Calculated properties

compound & space group & case & method & remark & result & measured \\
\hline
TaW7 & P2/m & - & EAM (force field) & - & lowest optical-branch frequency at the BZ center (negative for an imaginary mode) 86.22 1/cm & - \\
In$_{2}$AuSb$_{3}$ & Cc & - & RPBE & - & mean density of states in a window of roughly ±0.4 eV centred on E$_{F}$ 0.492 states/eV per atom & - \\
HfZrW$_{2}$Mo$_{2}$ & Imm2 & - & DFT (PBEsol) & - & a 5.305 Å; b-axis lattice constant 5.359 Å; lattice parameter c 7.538 Å; volumetric mass density 12.85 g cm⁻³; average nearest-neighbor distance ⟨d$_{NN}$⟩ 2.812 Å & - \\
Ta2O5 & Cmmm & +2% uniaxial strain along [010] & CHGNet 0.3.0 (machine-learned potential) & without LO-TO splitting & highest Γ-point phonon frequency 813 1/cm & - \\
GeZr$_{2}$O$_{6}$ & C2 & - & DFT (PBEsol) & - & electron effective mass m* 0.70 m0 & - \\
Tb$_{2}$MnS$_{4}$ & Cmc2$_{1}$ & - & DFT (PBE) & - & ΔE$_{f}$ -1.90 eV/atom & - \\
GeSi2O6 & C222 & - & DFT (PBE) & doubtful & hole effective mass m$_{h}$* harmonically averaged over directions 3.153 m0 & - \\
InGaN$_{2}$ & P3m1 & at 8 GPa & PBE+D3(BJ) & without LO-TO splitting & highest Γ-point phonon frequency 683 1/cm & - \\
Ge2SiC & Cm & - & r2SCAN meta-GGA & - & ΔE$_{f}$ 0.48 eV/atom & - \\
hexagonal HgO & - & - & DFT-LDA & doubtful: it includes the strain energy of another functional's geometry & total-energy difference E − E_Pnma 2.86 meV/atom & - \\
CoV$_{2}$Se$_{4}$ & C2/m & +2% uniaxial strain along [100], other dimensions held & PET-OMAD-S (machine-learned potential) & - & ΔE vs. the undeformed cell 3.578 meV/atom; axial stress under uniaxial loading (tensile positive) 3.464 GPa & - \\
Cd$_{4}$Zn$_{4}$STe$_{7}$ & Cm & +1% biaxial strain in the (100) plane & MACE-MPA-0+D3(BJ) (machine-learned potential) & - & volume 30.6 Å³ per atom & - \\
NiO & - & sheet, -1% biaxial strain in its plane & rigid-ion Morse (force field) & without LO-TO splitting & highest Γ-point phonon frequency 549 1/cm & - \\
InSc$_{2}$AlN$_{4}$ & P$\bar{4}$m2 & - & DFT-LDA & - & electron effective mass m* 0.33 m0 & - \\
SrZrO$_{3}$ & P4mm & - & GLLB-SC & - & calculated band gap 6.41 eV & - \\
CuAu-type InGaAs$_{2}$ & - & +2% uniaxial strain along [110] & PET-OMat-S (machine-learned potential) & without LO-TO splitting & highest Γ-point phonon frequency 226 1/cm & - \\
TiV2NbO8 & Pm & - & r2SCAN meta-GGA & - & net spin moment 0.24 μ_B/atom & - \\
GdLaSi$_{4}$ & I$\bar{4}$m2 & - & r2SCAN meta-GGA & doubtful: it includes the strain energy of another functional's geometry & ΔE$_{f}$ -0.62 eV/atom & - \\
CaHf$_{2}$Pb$_{2}$ & P4/nmm & - & MACE-MPA-0 (machine-learned potential) & - & incompressibility 60 GPa & - \\
Mg2SiO4 & Fd-3m & - & DFT (PBE) & - & lowest optical-branch frequency at the BZ center (negative for an imaginary mode) 196.2 1/cm & - \\
InGaNb$_{2}$S$_{4}$Se$_{4}$ & - & two-dimensional crystal, on the lattice of ScInNb2S4Se4 & PW91 & - & electron affinity χ 5.47 eV & - \\
Al2Cu & P-3m1 & -1% biaxial strain in the (0001) plane & EAM (force field) & - & lowest optical-branch frequency at the BZ center (negative for an imaginary mode) 135.4 1/cm & - \\
GaAlP$_{2}$ & R3m & - & PET-OMat-S (machine-learned potential) & - & ΔE$_{f}$ -0.52 eV/atom & - \\
Fe$_{4}$CoNi & Pm & - & DFT (PBE) & - & net spin moment 2.07 μ_B/atom & - \\
NaZnCO3F & P-6m2 & - & MACE-MPA-0+D3(BJ) (machine-learned potential) & - & volume 11.8 Å³ per atom & - \\
MnP-type NiSi & Pnma & +0.8% biaxial strain in the (001) plane & CHGNet 0.3.0 (machine-learned potential) & - & ΔE vs. the undeformed cell 0.465 meV/atom; mean in-plane stress σ$_{∥}$ (positive = tensile) 0.610 GPa & - \\
In$_{2}$GaAl$_{5}$N$_{8}$ & P3m1 & -0.8% biaxial strain in the (0001) plane & DFT (PBE) & - & hole effective mass m$_{h}$* harmonically averaged over directions 0.770 m0; ΔE vs. the undeformed cell 1.820 meV/atom; mean in-plane stress σ$_{∥}$ (positive = tensile) -2.927 GPa & - \\
HfSiTe & P4/nmm & +1.5% uniaxial strain along [110] & PBE+D3(BJ) & - & mean density of states in a window of roughly ±0.2 eV centred on E$_{F}$ 0.154 states/eV per atom; ΔE vs. the undeformed cell 2.591 meV/atom; axial stress under uniaxial loading (tensile positive) 2.561 GPa & - \\
FeIr$_{3}$Ni$_{2}$ & P3m1 & - & DFT (PBEsol) & - & mean density of states in a window of roughly ±0.2 eV centred on E$_{F}$ 1.466 states/eV per atom & - \\
InBN$_{2}$ & R3m & - & DFT (PBE) & - & electron effective mass m* 0.15 m0 & - \\
β-FeB & - & +2.4% biaxial strain in the (001) plane, other dimensions held & DFT (PBE) & - & net spin moment 0.61 μ_B/atom & unstrained FeB (Pnma): saturation moment per atom = 0.56 μB (extrapolated to 0 K) \\
LaPb$_{3}$ & Pm$\bar{3}$m & on the lattice of LaSn3 & rev-vdW-DF2 & - & G$_{VRH}$ 24.52 GPa; E$_{VRH}$ 65.46 GPa; C$_{11}$ 85.02 GPa; C$_{12}$ 56.43 GPa; C$_{44}$ 35.20 GPa; Poisson's ratio (Hill) 0.335 & - \\